DFT results

Crystal  Case  Theory  Remark  Result
the 180° domain wall on (010) in polar orthorhombic (Pca21) HfO2  with the tetragonal pattern kept and the polar layers shifted by half a cell, strained across the polar axis by -3% along a and 0% along b  r2SCAN+rVV10  not checked against measurements  domain wall formation energy (DWE) 393.5 mJ/m²; coherent domain-wall motion barrier per step, with O kept in its cation tetrahedron 103.5 mJ/m²; field that eliminates the Peierls barrier for rigid wall motion at 0 K, with oxygen retained in its cation tetrahedron 5.8 MV/cm; difference in polarization between the two sides of the wall, O staying in its cation tetrahedron 116.4 μC cm⁻²; expansion normal to the domain wall 6 pm
R3c LiTaO$_{3}$ with a 180° domain wall on (10$\bar{1}$0)  X-oriented 180° domain wall, biaxially strained by +1% transverse to the polar axis  PBEsol  not checked against measurements  domain wall formation energy (DWE) 71 mJ/m²; Peierls energy barrier for one-step translation of the whole domain wall 9.6 mJ/m²; polarization jump across the domain wall 113.1 μC cm⁻²
180° ferroelectric domain wall lying in the (10$\bar{1}$0) plane of wurtzite Zn$_{0.750}$Cd$_{0.250}$O  zigzag-type IDB*, one random solid-solution snapshot, N = 216 sites  PBEsol on r2SCAN+rVV10 geometries  not checked against measurements  domain wall formation energy (DWE) 132 mJ/m²; mean energy barrier for one-step propagation of a planar domain wall 210 mJ/m²
180° (010) wall between ferroelectric domains of Pca21 orthorhombic Hf$_{0.75}$Zr$_{0.25}$O$_{2}$  with the tetragonal pattern kept and the polar layers in register, cations ordered with one Zr in each 12-atom cell  r2SCAN  not checked against measurements  domain wall formation energy (DWE) 362.8 mJ/m²; coherent domain-wall motion barrier per step, with O kept in its cation tetrahedron 68.3 mJ/m²; difference in polarization between the two sides of the wall, O staying in its cation tetrahedron 104.1 μC cm⁻²
180° ferroelectric domain wall lying in the (21$\bar{3}$0) plane of wurtzite Al$_{0.083}$Ga$_{0.917}$N  IDB* domain wall, kink-to-kink distance 2½ cells, step carried by the kinks already present, one random site decoration over 216 sites  LDA on r2SCAN+rVV10 geometries  not checked against measurements  domain wall formation energy (DWE) 381 mJ/m²
180° ferroelectric domain wall lying in the (31$\bar{4}$0) plane of wurtzite MgTe  array of kinks spaced 3.5 cells apart on an IDB*, wall moves as the kinks move, +3% equibiaxial strain in the (0001) plane  HSE06 on r2SCAN+rVV10 geometries  not checked against measurements  domain wall formation energy (DWE) 52.6 mJ/m²; Peierls energy barrier for one-step translation of the whole domain wall 31.0 mJ/m²
180° ferroelectric domain wall lying in the (11$\bar{2}$0) plane of wurtzite BN  {11-20} inversion domain boundary, biaxially strained by +2% in the plane normal to [0001]  r2SCAN  not checked against measurements  domain wall formation energy (DWE) 845 mJ/m²; Peierls energy barrier for one-step translation of the whole domain wall 943.9 mJ/m²; polarization jump across the domain wall 413.5 μC cm⁻²
180° ferroelectric domain wall lying in the (21$\bar{3}$0) plane of wurtzite InN  array of kinks spaced 2.5 cells apart on an IDB*, wall moves as the kinks move, -2% equibiaxial strain in the (0001) plane  HSE06 on r2SCAN+rVV10 geometries  not checked against measurements  domain wall formation energy (DWE) 255.7 mJ/m²; Peierls energy barrier for one-step translation of the whole domain wall 172.0 mJ/m²